| formula | case | method | remark | result |
|---|---|---|---|---|
| a-InGaZnO (In:Ga:Zn = 1:2:1) | O atom (bonded to 2 Ga and 1 Zn; 3.98 Å from the defect) at interstitial H (charge +1; as a hydroxyl; nearest metals Ga at 2.4 Å, Zn at 2.6 Å, Ga at 2.7 Å, Ga at 3.3 Å and In at 3.4 Å) | DFT-r2SCAN | such values missed their lab check; a learned potential made the glass | C_Q (e²qQ/h) of ¹⁷O 5.24 MHz; η_Q 0.59 |
| a-InGaZnO (In:Ga:Zn = 2:3:1) | O atom (bonded to 1 In, 1 Ga and 2 Zn; 2.75 Å from the defect) at interstitial H (charge -1; as a hydroxyl; nearest metals Zn at 2.3 Å, Zn at 2.4 Å, Ga at 2.5 Å, Ga at 2.6 Å and Zn at 2.7 Å) | HSE06 on r2SCAN geometries | such values missed their lab check; a learned potential made the glass; metals trap two of the electrons, and in HSE06 such forms are almost never as stable as charge +1 | C_Q (e²qQ/h) of ¹⁷O 2.30 MHz |